Computed values

(11-20)-oriented RuNi2Cu2 surface in R-3m, thickness t = 5.1 Å
functional: WC
density of states within about 0.2 eV of the Fermi energy: 1.382 states/eV per atom

(010)-oriented VWAsP surface in Pmn2_1, thickness t = 17.1 Å
functional: r²SCAN+D3(BJ)-ATM
density of states within about 0.2 eV of the Fermi energy: 0.531 states/eV per atom

RuPdO4 in Cmmm
functional: r²SCAN+rVV10
density of states within about 0.2 eV of the Fermi energy: 0.596 states/eV per atom

(110)-oriented Ir3Ni surface in Pmmm, thickness t = 6.5 Å
functional: HSEsol
density of states within about 0.2 eV of the Fermi energy: 0.918 states/eV per atom

(100)-oriented CrB-type LaGa surface, thickness t = 8.9 Å
functional: r²SCAN+SOC
density of states within about 0.2 eV of the Fermi energy: 0.887 states/eV per atom

RhPd4Ni4 in I4/mmm
functional: r²SCAN
density of states within about 0.2 eV of the Fermi energy: 0.993 states/eV per atom
spin polarisation near the Fermi level: -74.60 %
maximum atom-resolved spin moment: 1.109 Bohr magnetons

(110)-oriented CaZn2Al2 surface in P4/nmm, thickness t = 8.3 Å
functional: OFR2
remark: doubtful
density of states within about 0.2 eV of the Fermi energy: 0.465 states/eV per atom

(110)-oriented Y3Ag8 surface in C2/m, thickness t = 7.6 Å
functional: PBEsol
remark: doubtful: the cells may differ in a second way, such as a distortion that only some of them made, so their differences needn't come from the stated change
density of states within about 0.2 eV of the Fermi energy: 0.643 states/eV per atom

VTaCSe2 in P3m1, sheet, 1 layer
functional: r²SCAN+rVV10
density of states within about 0.2 eV of the Fermi energy: 0.214 states/eV per atom

Ti2TaRh3 in P4/mmm
functional: PBEsol
density of states within about 0.2 eV of the Fermi energy: 0.987 states/eV per atom
isotropic shear modulus μ (Hill approximation): 69.73 GPa
VRH-averaged elastic modulus E: 189.9 GPa
C11: 350.1 GPa
C12: 135.1 GPa
C13: 198.3 GPa

(110)-oriented TiRuRhZn surface in P4mm, thickness t = 8.6 Å
functional: rev-vdW-DF2
density of states within about 0.2 eV of the Fermi energy: 0.645 states/eV per atom

Ni5CuAl4 in P4/mmm
functional: SOGGA
remark: doubtful
density of states within about 0.2 eV of the Fermi energy: 0.492 states/eV per atom

(010)-oriented CaMg3Zn surface in P2_1/m, thickness t = 8.5 Å
functional: vdW-DF-cx
remark: doubtful
density of states within about 0.2 eV of the Fermi energy: 0.547 states/eV per atom

Ba2AgO4 in I4/mmm
functional: HSE12s
density of states within about 0.2 eV of the Fermi energy: 0.062 states/eV per atom

(010)-oriented Rh5Si3 surface in Pbam, thickness t = 10.1 Å
functional: PBEsol
density of states within about 0.2 eV of the Fermi energy: 0.603 states/eV per atom

(100)-oriented TiTa surface in P4/nmm, thickness t = 14.7 Å
functional: HSE06
density of states within about 0.2 eV of the Fermi energy: 1.143 states/eV per atom